formula, space group, theory, Heyd–Scuseria–Ernzerhof (HSE06) bulk modulus B [GPa], shear modulus (HSE06) [GPa], E (HSE06) [GPa]
CuBe3AlO5, #160, DFT-HSE06, 209, 120, 303